Sc₄HfPt₅ (space group P4/mmm)
functional: r2SCAN
spectral reflectance R(λ) at 450 nm: 13 %
spectral reflectance R(λ) at 550 nm: 53 %
spectral reflectance R(λ) at 633 nm: 63 %
spectral reflectance R(λ) at 650 nm: 64 %